Computed values

Formula, Symmetry, System, Theory, Remark, Result
bare alpha-Al2O3 (0001), -, "Co atom (bonded to 5 C and Co) of intact adsorbed dicobalt hexacarbonyl tert-butylacetylene, coverage 0.73 × 10¹⁴ cm⁻²", r2SCAN ΔSCF on r2SCAN+rVV10 geometries, "its lab check passed, but had no case like this; its calibration, in a metal, may not carry over; a bond of the surface opens; less sure for a transition metal in a compound", binding energy E_b of the cobalt 2p3/2 level with respect to the vacuum level of the surface without adsorbates (calibrated to one measured line) 786.87 eV
aqueous HO2⁻ etch step that breaks the Al-O bond of the Al2O3 model cluster Al(OH)2(H2O)-OAl(OH)2(H2O) but not the etchant's O-O bond, -, "3 additional explicit waters, etchant concentration 1 mol/L, via initial coordination of the entering group to the metal", ωB97M-V/SMD//B3LYP-D4, "this method missed its lab check; includes the metal's uptake of water; the metal may hold too few waters; forms with a further bridge, which can be much lower, were left out", TS4 Gibbs energy ΔG referenced to the separate reactants at 25 °C (Al–O bond rupture) -17.7 kJ mol⁻¹; G(product complex) − G(separated reactants) at 25 °C -40.0 kJ mol⁻¹
cubic platinum dialuminide, #225, point defect Sc_{Al}, DFT-r2SCAN, -, Bader charge on Sc 1.61 e; magnetic moment on the Sc atom 0 Bohr magnetons; Ω_rel 7.5 Å3; closest Sc-Pt contact 2.63 Å; closest Sc-Al contact 3.03 Å
the gas-phase ligand exchange Ti(CH3)Cl3 + Al(C2H5)3 → Ti(C2H5)Cl3 + Al(C2H5)2(CH3), -, -, ωB97M-V//ωB97X-D3(BJ), -, Eckart tunnelling correction κ for the highest-energy TS at 100 °C 1; Eckart tunnelling correction κ for the highest-energy TS at 200 °C 1; Eckart tunnelling correction κ for the highest-energy TS at 300 °C 1; Eckart tunnelling correction κ for the highest-energy TS at 400 °C 1